We ran HSE06 hybrid DFT on Zr₂O₉P₂ (No. 64) and found that its calculated least direct gap is 6.19 eV.

When GeSi2O6 (C2/c) is calculated with HSE06 hybrid DFT, the calculated least direct gap is 6.82 eV.

We ran HSE06 hybrid DFT on SnHgK₂Se₄ (No. 121) and found that its calculated least direct gap is 2.47 eV.

We ran HSE06 hybrid DFT on WMg₃N₄ (No. 31) and found that its calculated least direct gap is 4.98 eV and its calculated band gap with spin-orbit coupling is 4.81 eV.